First-principles data

| Compound | Space group | Theory | High-frequency dielectric constant ε∞ in the independent-particle approximation | Polarization-dependent absorption edge shift [eV] |
|---|---|---|---|---|
| Sn2SeI2 | R-3m | r2SCAN+rVV10 with independent particles and r2SCAN+rVV10's gap | 11.95 | 0.34 |